DFT results

formula; space group; system; functional; atomic volume [Å^3/atom]
WCuIrRh; I-4m2, tetragonal; -; r2SCAN meta-GGA; 14
Mg2AgGaTe4; I-42m; +4.5% uniaxial strain along [001]; HISS; 32